## a-InGaZnO4, In atom (with a share of the trapped electrons; neighbours O at 2.10, 2.30 and 2.34 Å; nearest metal In at 2.82 Å; 2.56 Å from the defect) at interstitial H (charge -1; as a hydroxyl; nearest metals In at 2.5 Å, In at 2.5 Å, In at 2.6 Å, Zn at 2.9 Å and Ga at 3.1 Å)
r2SCAN ΔSCF results
remark: not checked against measurements; a learned potential made the glass; metals trap two of the electrons, and in HSE06 such forms are almost never as stable as charge +1; includes a lasting rearrangement of the glass; without the cell's charged background, about 0.2 eV higher per unit of positive charge
core-level In 3d binding-energy shift (relative to its element's mean in the defect-free film): -0.04 eV